Calculated properties

Tl4CaBr6 (space group C2/m)
functional: r2SCAN+rVV10
formation energy: -1.29 eV/atom

Pr2Os3Rh3B4 (space group No. 191)
functional: r2SCAN+rVV10, from the Fermi surface
mean plasma frequency: 3.32 eV

GaGeTe3 (space group No. 148)
functional: r2SCAN+rVV10
hole mass in the heaviest direction: 1.61 mₑ
holes' distance to the next band at their edge: 0.40 eV
electrons' least distance to the next band, among the states near their edge: 0.82 eV
holes' least distance to the next band, among the states near their edge: 0.00 eV
mean electron mass within the layers: 0.40 mₑ

NaInI4 (space group Pmn21)
functional: r2SCAN, of the electrons alone, at long wavelengths
birefringence: 0.062
refractive index: 1.920

RbAuH4 (space group I4/mcm)
functional: DFT-PBEsol
volume: 16.4 Å³/atom

Pt3Ga2Al3Si (space group No. 44)
functional: DFT-PBEsol
formation energy: -0.74 eV/atom

Rh3In2S2 (space group No. 166)
functional: phonons alone in r2SCAN, at 300 K
mean free path of electrons at 300 K in r2SCAN: 3.8 nm

lanthanum oxysulphide (La2O2S) (space group No. 38)
functional: DFT (r2SCAN)
calculated Kane energy of the transition across the least direct gap: 0.11 eV

Li2Ca2(CO3)3 (space group No. 146)
functional: DFT (r2SCAN)
volume: 11.3 Å³/atom

NaIrSnH6 (space group F-43m)
functional: DFT (r2SCAN)
density: 5.74 g/cm³
energy above competing phases: 94 meV/atom
cohesive energy: 2.96 eV/atom

Rb2PtCl4 (space group P4/mmm)
functional: DFT (r2SCAN)
volume: 32.6 Å³/atom

Ca2ZnN2 (space group No. 139)
functional: r2SCAN+rVV10
magnetic moment: 0.00 μB/atom

Li8NS (space group No. 221)
functional: DFT (r2SCAN)
formation energy: -0.36 eV/atom

B-vanadia
functional: DFT (r2SCAN)
density: 4.23 g/cm³
energy above competing phases: 47 meV/atom
cohesive energy: 5.79 eV/atom
experimental value: V2O5 (Pmmn): cohesive energy 5.68 eV per atom (atomization enthalpy at 298 K, from measured heats, thermochemical cycle); V2O5 (rhombic, Pmmn): density 3.357 g/cm³ (291 K)

Th3Al2C (space group P4132)
functional: DFT (r2SCAN)
formation energy: -0.26 eV/atom

Li3Be2GeSi (space group No. 160)
functional: DFT (r2SCAN)
volume: 13.6 Å³/atom